When RuPtAgAl (F-43m, No. 216) is calculated with BLYP, the lowest optical-branch frequency at the BZ center (negative for an imaginary mode) is 119.2 1/cm.